## CuInSiTe4 (I-4)
PBEsol+D3(BJ) results
calculated minimum direct band gap: 0.846 eV

## tetragonal Sn2GeSi (P-4m2)
hybrid DFT (HSE06) results
calculated minimum direct band gap: 0.595 eV

## monoclinic TlHSe (Pm), at the lattice parameters of CsHSe
hybrid DFT (HSE06) results
calculated minimum direct band gap: 2.258 eV

## GaB3N3As (R3m)
HISS+SOC results
remark: doubtful
calculated minimum direct band gap: 1.435 eV

## KZnAs (P-6m2)
DFT-PBEsol results
calculated minimum direct band gap: 0.436 eV

## cubic TiPtSi (F-43m), +1% (001) biaxial strain, out-of-plane dimension fixed
hybrid DFT (HSE06) results
calculated minimum direct band gap: 2.575 eV

## trigonal AcScSeO6 (P312), at the lattice parameters of AcScTeO6
HSE12+SOC results
calculated minimum direct band gap: 4.189 eV

## monoclinic LiHgBr3 (C2/m)
DD-r²SCANH results
calculated minimum direct band gap: 4.069 eV

## trigonal Mg2SeBr2 (P-3m1)
HSE06+D3(BJ) results
calculated minimum direct band gap: 4.301 eV

## hexagonal Li2Ca2PAs (P-6m2)
hybrid DFT (HSE06) results
calculated minimum direct band gap: 2.304 eV
directionally averaged hole effective mass (harmonic mean): 0.263 m₀

## YScIn2N4 (Pmm2)
rev-vdW-DF2 results
calculated minimum direct band gap: 1.507 eV

## zinc telluride, uniaxially strained by -1.2% along [001]
DD-RSH-CAM results
calculated minimum direct band gap: 2.389 eV
experiment: unstrained ZnTe (cubic, F-43m): band gap 2.28 eV (300 K, direct)